DFT results

Zr2Au3Al4 in Cmce | r2SCAN meta-GGA | volume: 17.6 Å³ per atom
Sr3Ta2O7 in Cmcm | r2SCAN meta-GGA | volume: 13.9 Å³ per atom
calcium nitride (Ca3N2) in C2/m | r2SCAN meta-GGA | volume: 18.9 Å³ per atom
Ca4Ni11FeO16 in R-3m | r2SCAN+U | volume: 10.2 Å³ per atom